Compound; Space group; Case; Functional; Result
SnGe5S2Te4; No. 8; -1% [100] uniaxial strain; GGA-PBEsol; volume 24.6 Å³/atom
HfTiMo6; Cmmm; -; GGA-PBEsol; "density 10.56 g/cm³; mean distance to the nearest neighbour 2.717 Å; lattice constant a 6.322 Å; lattice constant b 8.952 Å; lattice constant c 4.456 Å; mean distance from the Mo site to its first shell of neighbours 2.821 Å"
Al2BP2As; No. 156; -; GGA-PBEsol; formation energy -0.27 eV/atom
ordered Cd0.5Zn0.5S; No. 160; -; PBEsol+U; computed smallest direct gap 1.288 eV